Computed values

1. N adatom on Ir(211) precovered with 9.1 NH per nm², surface cell area 1.09 nm²: optB88-vdW//rev-vdW-DF2 (remark: the same calculation in rev-vdW-DF2 missed its lab check on clean surfaces) formation energy (reference species: NH3(g), H2(g)) 1.44 eV, adsorption energy difference from the bare surface (positive if weaker) 1.26 eV